Simulation summary

* PdPtSi2 in Pmn21: HISS calculated band gap 0.00 eV
* V2Mo2Al3 in R-3m, neutral Mo-on-Al antisite (14-fold site), vs. pure elements, 28 atoms/cell: vdW-DF-C09 (remark: doubtful: it includes the strain energy of another functional's geometry) formation energy 0.44 eV